Computed values

amorphous Al2O3 between Ru(0001) electrodes, mean line of the regular Ru atoms inside the electrode in a stack / PBEsol ΔSCF on r2SCAN geometries (remark: one small model of the interface; the stack has a lower, rebuilt form) / Ru 3d core-level shift relative to the free RuO₄ molecule (solid BE from EF, molecular BE from E_vac): -14.58 eV
bare hexagonal La₂O₃(0001) surface, surface O atom (bonded to 4 La; 0.6 Å below the adsorbate-free surface's top heavy atom) beside intact adsorbed pyridine, adsorbate coverage of 0.83 per nm² / HSE06 ΔSCF on r2SCAN+rVV10 geometries (remark: its lab check passed, but had no case like this; a little less sure, as it converged slowly) / O 1s core ionization energy (relative to the vacuum level of the surface with no adsorbate, calibrated using one experimental peak): 532.94 eV
otherwise hydrogen-terminated Si(110) surface, reaction GeCl3* + H* → GeCl2* + HCl(g) (elimination from an adsorbed fragment; the group's Cl leaves with the other site's H, and its Ge atom bonds to that site) at two bonded surface atoms (Ge-GeCl3 and Ge-H), lateral cell size 1.25 nm² / r2SCAN+rVV10 (remark: the saddle may be that of another motion) / TS bond length of the new Cl-H bond: 1.32 Å / dTS(Ge-Ge) for the new bond: 3.51 Å / saddle-point distance R(Ge···Cl) of the bond broken in the reaction: 4.43 Å / saddle-point distance R(Ge···H) of the bond broken in the reaction: 2.32 Å
amorphous In-Ga-Zn oxide (In:Ga:Zn = 1:3:6), 11 non-hydroxyl O atoms (those within 4 Å of the defect) at interstitial H (charge -1; as a hydroxyl; nearest metals Zn at 2.4 Å, Ga at 2.4 Å, Zn at 2.5 Å, Zn at 2.6 Å and Ga at 2.6 Å) / DFT-r2SCAN (remark: not checked against measurements; a learned potential made the glass; metals trap two of the electrons, and in HSE06 such forms are almost never as stable as charge +1; includes a lasting rearrangement of the glass; without the cell's charged background, about 0.2 eV higher per unit of positive charge) / average defect-induced change in the initial-state O 1s binding energy of the same atoms: -0.12 eV